First-principles data

- TaS$_2$, nanosheet, untwisted bilayer, S over a subsurface S site of the other layer: DFT (LDA) DOS within ~0.2 eV of E$_F$ 0.494 states/eV per atom